First-principles data

Crystal & Symmetry & Functional & Remark & E_form [eV/atom] \\
\hline
FeNi₃ & I4/mmm, tetragonal & SevenNet-l3i5 (machine-learned potential) & - & -0.08 \\
Hg2Pb5S4Se3 & R3m & PET-OMat-S (machine-learned potential) & - & -0.38 \\
Mg2GeS4 & I-42m & r²SCAN+rVV10 & - & -1.17 \\
Ca₉SeTe₂ & C2/m, monoclinic & r²SCAN+SOC & doubtful: it includes the strain energy of another functional's geometry & -0.89 \\
Ga3PSb2 & P3m1 & r²SCAN & - & -0.24 \\
PdAg2I6 & P-31m & r²SCAN & - & -0.32 \\
HfTi4VN6 & P4/mmm & PBEsol & - & -1.76 \\
CuSbSe & Pmn21 & PBEsol & - & -0.10 \\
Na₂S₄ScY & P3̄m1, trigonal & PBEsol & - & -1.82 \\
NbSn₂Te₆ & C2/m, monoclinic & HSE06 & doubtful: it includes the strain energy of another functional's geometry & -0.19 \\
Hf₂S₅SeTi & Cm, monoclinic & PET-OMAD-S+D3(BJ) (machine-learned potential) & - & -1.56 \\
HfZr₂ & P6̄2m, hexagonal & r²SCAN+rVV10 & doubtful: it includes the strain energy of another functional's geometry & 0.00 \\
Cs₂F₅Zn & P4/mmm, tetragonal & HSE06 & - & -2.27 \\
Br₂GeI₂In₂ & C2/m, monoclinic & LDA & doubtful: it includes the strain energy of another functional's geometry & -0.71 \\
Sc6In4GaSn & I4/mmm & HSE06 & - & -0.53 \\
Li2AgF3 & Immm & PBEsol & - & -2.17 \\
Pt₃S₂Se₆ & P1, triclinic & PBEsol & - & -0.23 \\
Co₁₀NbV & C2/m, monoclinic & r²SCAN+rVV10 & doubtful: it includes the strain energy of another functional's geometry & 0.01 \\
In₂Rh & Fm3̄m, cubic & HSE06 & doubtful: it includes the strain energy of another functional's geometry & -0.45 \\
ordered Ga₀.₇₅Al₀.₂₅ & Pm3̄m, cubic & r²SCAN & - & 0.13 \\
MgHg2ZnS4 & I-42m & WC & doubtful: it includes the strain energy of another functional's geometry & -0.66 \\
Cd₂InN₄P & Pmn2₁, orthorhombic & PET-OMat-S (machine-learned potential) & - & -0.10 \\
Ag₂Si₂Y & I4/mmm, tetragonal & LDA & - & -0.50 \\
Ta3RuN4 & P-3m1 & LDA & - & -1.03 \\
AgAlTiZn & F4̄3m, cubic & r²SCAN+SOC & - & -0.08 \\
ordered Mg₀.₂₅Zn₀.₇₅Se₀.₇₅Te₀.₂₅ & R3m, rhombohedral & r²SCAN & - & -0.90 \\
O₇Sc₂Si₂ & P2₁/c, monoclinic & r²SCAN+D3(BJ) & doubtful: it includes the strain energy of another functional's geometry & -3.48 \\
NbO₄Y & F4̄3m, cubic & SevenNet-0+D3(BJ) (machine-learned potential) & - & -2.79 \\
Sc3Ru2Cu & Cmmm & PBEsol & - & -0.48 \\
CsRb2InBr2Cl2 & P2/m & r²SCAN & - & -1.81 \\
As₄B₄GaSb & Imm2, orthorhombic & r²SCAN & - & 0.03 \\
Ag₂CdS₂Te₂Ti & Fmm2, orthorhombic & r²SCAN & - & -0.59 \\